Calculated properties

When Si–O bond scission by H2PO4⁻(aq) in the As-doped oxide cluster model Si(OH)3-OAs(OH)2 (3 further explicit waters, etchant at 1 mol/L, associative path) is calculated with LC-ωPBE-D3(BJ)/SMD//B3LYP-D4 (remark: this method missed its lab check; the change with temperature is unreliable), the log10 of the pseudo-first-order Eyring rate constant per bond in s⁻¹ at 80 °C and 1 mol/L etchant is 3.5 and the log10 of the pseudo-first-order Eyring rate constant per bond in s⁻¹ at 160 °C and 1 mol/L etchant is 3.3.